DFT results

compound & symmetry & functional & result \\
\hline
Tl3Se2O8 & R-3m & r²SCAN+rVV10 & mean atoms-in-molecules (AIM) basin volume for Tl 23.8 Å³; mean atoms-in-molecules (AIM) basin volume for Se 8.2 Å³; mean atoms-in-molecules (AIM) basin volume for O 14.7 Å³ \\
Al2Zn2Ba & I4/mmm & r2SCAN & mean atoms-in-molecules (AIM) basin volume for Ba 26.6 Å³; mean atoms-in-molecules (AIM) basin volume for Zn 23.2 Å³; mean atoms-in-molecules (AIM) basin volume for Al 20.5 Å³ \\
MgCaSr2 & Imm2 & r2SCAN & mean atoms-in-molecules (AIM) basin volume for Sr 31.4 Å³; mean atoms-in-molecules (AIM) basin volume for Ca 42.9 Å³; mean atoms-in-molecules (AIM) basin volume for Mg 69.1 Å³ \\
π-phase Ni2Cr3N & - & r2SCAN & mean atoms-in-molecules (AIM) basin volume for Cr 9.8 Å³; mean atoms-in-molecules (AIM) basin volume for Ni 13.0 Å³; mean atoms-in-molecules (AIM) basin volume for N 9.1 Å³ \\
PuThBa2S6 & P21/c & r²SCAN+rVV10 & mean atoms-in-molecules (AIM) basin volume for Ba 27.5 Å³; mean atoms-in-molecules (AIM) basin volume for Th 20.6 Å³; mean atoms-in-molecules (AIM) basin volume for Pu 18.6 Å³; mean atoms-in-molecules (AIM) basin volume for S 31.9 Å³ \\
Ni4SrSi6 & I-42m & r2SCAN & mean atoms-in-molecules (AIM) basin volume for Sr 15.4 Å³; mean atoms-in-molecules (AIM) basin volume for Ni 13.0 Å³; mean atoms-in-molecules (AIM) basin volume for Si 15.3 Å³ \\
In2NaKBr6 & R3 & r²SCAN+rVV10 & mean atoms-in-molecules (AIM) basin volume for K 21.9 Å³; mean atoms-in-molecules (AIM) basin volume for Na 10.5 Å³; mean atoms-in-molecules (AIM) basin volume for In 22.6 Å³; mean atoms-in-molecules (AIM) basin volume for Br 41.7 Å³ \\
Pd2Y3La2 & C2/m & r2SCAN & mean atoms-in-molecules (AIM) basin volume for La 31.7 Å³; mean atoms-in-molecules (AIM) basin volume for Y 22.8 Å³; mean atoms-in-molecules (AIM) basin volume for Pd 34.2 Å³ \\
CoHf4P & P4/mcc & r2SCAN & mean atoms-in-molecules (AIM) basin volume for Hf 17.2 Å³; mean atoms-in-molecules (AIM) basin volume for Co 18.1 Å³; mean atoms-in-molecules (AIM) basin volume for P 19.8 Å³ \\
Zn4Pd4La3 & Immm & r2SCAN & mean atoms-in-molecules (AIM) basin volume for La 21.8 Å³; mean atoms-in-molecules (AIM) basin volume for Pd 23.6 Å³; mean atoms-in-molecules (AIM) basin volume for Zn 16.3 Å³ \\
Ga2Gd3 & I4/mcm & r2SCAN & mean atoms-in-molecules (AIM) basin volume for Gd 21.5 Å³; mean atoms-in-molecules (AIM) basin volume for Ga 32.5 Å³ \\
NiNbTeSe & Pmna & r²SCAN+rVV10 & mean atoms-in-molecules (AIM) basin volume for Ni 12.1 Å³; mean atoms-in-molecules (AIM) basin volume for Nb 14.2 Å³; mean atoms-in-molecules (AIM) basin volume for Te 30.7 Å³; mean atoms-in-molecules (AIM) basin volume for Se 27.1 Å³ \\
Mn23B2C4 & Imm2 & r2SCAN & mean atoms-in-molecules (AIM) basin volume for Mn 11.0 Å³; mean atoms-in-molecules (AIM) basin volume for B 9.6 Å³; mean atoms-in-molecules (AIM) basin volume for C 9.8 Å³ \\
NiCm6Si2S14 & P3 & r2SCAN & mean atoms-in-molecules (AIM) basin volume for Ni 11.0 Å³; average QTAIM atomic volume of Cm 19.1 Å³; mean atoms-in-molecules (AIM) basin volume for Si 5.3 Å³; mean atoms-in-molecules (AIM) basin volume for S 25.7 Å³ \\
AlGa2V8 & C2/m & r2SCAN & mean atoms-in-molecules (AIM) basin volume for V 13.1 Å³; mean atoms-in-molecules (AIM) basin volume for Ga 17.3 Å³; mean atoms-in-molecules (AIM) basin volume for Al 13.9 Å³ \\
RhTl2RbBr6 & P21/c & r²SCAN+rVV10 & mean atoms-in-molecules (AIM) basin volume for Rb 28.4 Å³; mean atoms-in-molecules (AIM) basin volume for Tl 31.9 Å³; mean atoms-in-molecules (AIM) basin volume for Rh 14.6 Å³; mean atoms-in-molecules (AIM) basin volume for Br 35.1 Å³ \\
Sn3RhNi2Sc3 & P-62m & r2SCAN & mean atoms-in-molecules (AIM) basin volume for Sc 11.4 Å³; mean atoms-in-molecules (AIM) basin volume for Ni 19.7 Å³; mean atoms-in-molecules (AIM) basin volume for Rh 20.1 Å³; mean atoms-in-molecules (AIM) basin volume for Sn 22.9 Å³ \\
PuIrIn5 & P4/mmm & r2SCAN & mean atoms-in-molecules (AIM) basin volume for Pu 22.5 Å³; mean atoms-in-molecules (AIM) basin volume for Ir 24.8 Å³; mean atoms-in-molecules (AIM) basin volume for In 23.0 Å³ \\
Rb2PdI2Br2 & Pmm2 & r²SCAN+rVV10 & mean atoms-in-molecules (AIM) basin volume for Rb 28.4 Å³; mean atoms-in-molecules (AIM) basin volume for Pd 25.4 Å³; mean atoms-in-molecules (AIM) basin volume for I 48.5 Å³; mean atoms-in-molecules (AIM) basin volume for Br 39.1 Å³ \\
Rb2K2OI2 & I4/mmm & r²SCAN+rVV10 & mean atoms-in-molecules (AIM) basin volume for Rb 30.2 Å³; mean atoms-in-molecules (AIM) basin volume for K 21.4 Å³; mean atoms-in-molecules (AIM) basin volume for O 21.1 Å³; mean atoms-in-molecules (AIM) basin volume for I 60.4 Å³ \\
Sn2GaMg & P4/mmm & r2SCAN & mean atoms-in-molecules (AIM) basin volume for Mg 8.1 Å³; mean atoms-in-molecules (AIM) basin volume for Ga 20.2 Å³; mean atoms-in-molecules (AIM) basin volume for Sn 32.5 Å³ \\
PuBi3K3S8 & R-3m & r²SCAN+rVV10 & mean atoms-in-molecules (AIM) basin volume for K 21.5 Å³; mean atoms-in-molecules (AIM) basin volume for Bi 22.1 Å³; mean atoms-in-molecules (AIM) basin volume for Pu 18.9 Å³; mean atoms-in-molecules (AIM) basin volume for S 32.9 Å³ \\
GaVO3 & Cmcm & r²SCAN+U & mean atoms-in-molecules (AIM) basin volume for Ga 8.2 Å³; mean atoms-in-molecules (AIM) basin volume for V 8.1 Å³; mean atoms-in-molecules (AIM) basin volume for O 11.4 Å³ \\
CuPdSrSi2 & I-4m2 & r2SCAN & mean atoms-in-molecules (AIM) basin volume for Sr 17.1 Å³; mean atoms-in-molecules (AIM) basin volume for Pd 20.5 Å³; mean atoms-in-molecules (AIM) basin volume for Cu 15.1 Å³; mean atoms-in-molecules (AIM) basin volume for Si 18.4 Å³ \\
TaLi2O3 & Immm & r2SCAN & mean atoms-in-molecules (AIM) basin volume for Li 2.8 Å³; mean atoms-in-molecules (AIM) basin volume for Ta 10.1 Å³; mean atoms-in-molecules (AIM) basin volume for O 13.0 Å³ \\
AsP3 & Pm & r²SCAN+rVV10 & mean atoms-in-molecules (AIM) basin volume for As 21.9 Å³; mean atoms-in-molecules (AIM) basin volume for P 20.9 Å³ \\
VAlLi2O4 & P-1 & r²SCAN+U & mean atoms-in-molecules (AIM) basin volume for Li 2.9 Å³; mean atoms-in-molecules (AIM) basin volume for Al 3.2 Å³; mean atoms-in-molecules (AIM) basin volume for V 7.6 Å³; mean atoms-in-molecules (AIM) basin volume for O 12.9 Å³ \\
PtCdSr2O6 & P21/c & r2SCAN & mean atoms-in-molecules (AIM) basin volume for Sr 16.2 Å³; mean atoms-in-molecules (AIM) basin volume for Cd 13.4 Å³; mean atoms-in-molecules (AIM) basin volume for Pt 11.2 Å³; mean atoms-in-molecules (AIM) basin volume for O 13.2 Å³ \\
InRhCoSc & F-43m & r2SCAN & mean atoms-in-molecules (AIM) basin volume for Sc 10.1 Å³; mean atoms-in-molecules (AIM) basin volume for Co 15.5 Å³; mean atoms-in-molecules (AIM) basin volume for Rh 20.9 Å³; mean atoms-in-molecules (AIM) basin volume for In 17.2 Å³ \\
PtLa6Te5 & C2/m & r²SCAN+rVV10 & mean atoms-in-molecules (AIM) basin volume for La 24.2 Å³; mean atoms-in-molecules (AIM) basin volume for Pt 39.2 Å³; mean atoms-in-molecules (AIM) basin volume for Te 42.4 Å³ \\
Cs2Pu2O7 & C2/m & r²SCAN+U & mean atoms-in-molecules (AIM) basin volume for Cs 34.2 Å³; mean atoms-in-molecules (AIM) basin volume for Pu 14.5 Å³; mean atoms-in-molecules (AIM) basin volume for O 16.1 Å³ \\
CoGa2IrO8 & Cmmm & r²SCAN+U & mean atoms-in-molecules (AIM) basin volume for Co 6.8 Å³; mean atoms-in-molecules (AIM) basin volume for Ga 6.9 Å³; mean atoms-in-molecules (AIM) basin volume for Ir 10.7 Å³; mean atoms-in-molecules (AIM) basin volume for O 10.9 Å³ \\